Computed values

crystal  symmetry  system  method  remark  result
Al2 Mg1 N4 Si1  I-42m  silicon-site vacancy (V(Si)), in the growth that favours it most  r2SCAN with HSE06 band edges  further charges may be stable  E_form at the VBM (q = +4) 3.27 eV; E_form at the VBM (q = +3) 3.74 eV; E_form at the VBM (q = +2) 4.81 eV; E_form at the VBM (q = +1) 6.78 eV; E_form at the VBM (q = 0) 9.13 eV; E_form at the VBM (q = -1) 10.62 eV
CuZnGaSe3  Cm  Li on Zn's site, in the growth that favours it most  r2SCAN with HSE06 band edges  -  E_form at the VBM (q = 0) 0.52 eV; E_form at the VBM (q = -1) 0.56 eV